Calculated properties

r²SCAN on HSE06 geometries gives the titanium-carbon pair (Ti_Hf–C_O) in ordered Hf₀.₅Zr₀.₅O₂ (space group Pc, #7) (polar orthorhombic phase, Hf and Zr in alternate (001) planes, charge -1, spin 1/2, on the O site with 2 Hf and 1 Zr at a mean 2.11 Å, about C1 symmetry, nucleus: Ti with 1 C at 1.90 Å and 6 O at 2.06 to 2.42 Å, part of the defect, 1.9 Å from the atom with the most spin) (remark: this charge is never the stable one) a Voronoi spin population of the atom of 0.090 electrons. r²SCAN on HSE06 geometries gives a chlorine interstitial defect in elemental silicon (charge 0, spin 1/2, about C2 symmetry, nucleus: Si with 4 Si at 2.35 to 2.36 Å, 3.25 Å from the atom with the most spin, mean of 2 alike) (remark: the cell is far too small for this state; sensitive to the k-mesh) a Voronoi spin population of the atom of 0.011 electrons. r²SCAN on HSE06 geometries predicts that the carbon-carbon pair (C_O–C_O) in hafnium(IV) oxide (space group Pca2₁, #29) (charge +1, spin 1/2, on the O site with 4 Hf at a mean 2.18 Å and the O site with 4 Hf at a mean 2.18 Å, about C1 symmetry, nucleus: Hf with 6 O at 2.02 to 2.26 Å and 1 C at 2.43 Å, 2.43 Å from the atom with the most spin) (remark: the electron may be partly the host's own) has a Voronoi spin population of the atom of 0.007 electrons. HSE06 predicts that Ir on Si's site in 4H-SiC (space group P63mc) (4H polytype, charge 0, spin 1/2, on the hexagonal site of Si, about Cs symmetry, nucleus: Si with 4 C at 1.86 to 1.88 Å, 3.11 Å from the atom with the most spin, mean of 2 alike) has a Voronoi spin population of the atom of 0.031 electrons, a s contribution to the site's PAW-sphere spin magnetisation of 0.003 electrons, an integrated p spin density inside the atomic PAW sphere of 0.002 electrons and an integrated d spin density inside the atomic PAW sphere of 0.008 electrons. r²SCAN on HSE06 geometries predicts that Nb on Zr's site next to a vacancy of O in monoclinic ZrO2 (space group P21/c) (charge 0, spin 1/2, on the O site with 4 Zr at a mean 2.21 Å, about C1 symmetry, nucleus: Zr with 7 O at 2.05 to 2.28 Å, 3.41 Å from the atom with the most spin) has a Voronoi spin population of the atom of 0.010 electrons. PBEsol on HSE06 geometries predicts that the vacancy-scandium pair (V_Ga–Sc_Ga) in gallium mononitride (charge 0, spin 3/2, about Cs symmetry, nucleus: Sc with 4 N at 1.99 to 2.11 Å, part of the defect, 4.63 Å from the atom with the most spin) has a Voronoi spin population of the atom of 0.009 electrons.